With r²SCAN+rVV10, we obtain for a C atom (bonded to 3 H and C; C-C 1.52 Å) of intact adsorbed Ru(EtCp)2 on bare (0001)-oriented β-Si3N4 surface (surface coverage 0.67 nm⁻²) (remark: the surface is metastable, as it has a lower form; partly dissociated, with a bond stretched by over 18%) a C–H bond length of 1.09 Å and a height along the surface normal, measured from the adsorbate-free slab's topmost heavy atom of 5.8 Å.
With r²SCAN+rVV10, we obtain for a C atom (bonded to 3 H and C; C-C 1.54 Å; one of 2 alike) of intact adsorbed AlEt3 on monoclinic HfO2(-111) fluorinated to 18.3 F atoms/nm² (surface coverage 0.76 nm⁻²) (remark: the surface is metastable, as it has a lower form; partly dissociated, with a bond stretched by over 18%; a bond of the surface opens) a C–H bond length of 1.09 Å and a height along the surface normal, measured from the adsorbate-free slab's topmost heavy atom of 2.4 Å.
Calculations on a C atom (in CHO2; bonded to H and 2 O) of reacted HCOOH (split into CHO2 (on Ti) and H (on O)) on bare rutile TiO2(110) (coverage 0.87 per nm²) with r²SCAN+rVV10 (remark: other products may be lower) yield a C–H bond length of 1.10 Å, a C–O bond length of 1.26 Å and a height along the surface normal, measured from the adsorbate-free slab's topmost heavy atom of 1.3 Å.
Calculations on a C atom (in C9H17N2O3Ti; bonded to H, O and 2 C; one of 2 alike) of the adsorbed product of the step O-Ti(C5H5)(NMe2)2* + O3 → O-Ti(NMe2)2(C5H5O3)* (earlier: TiCp(NMe2)3 binds at O-H and loses NMe2 as HNMe2) on α-cristobalite SiO2(101) with 4.9 single silanols per nm² (coverage 0.61 per nm²) with r²SCAN+rVV10 (remark: the product may have lower forms) yield a C–H bond length of 1.09 Å, a C–O bond length of 1.44 Å, a shortest C-C bond distance of 1.53 Å, a largest bonded C–C distance of 1.56 Å and a height along the surface normal, measured from the adsorbate-free slab's topmost heavy atom of 1.7 Å.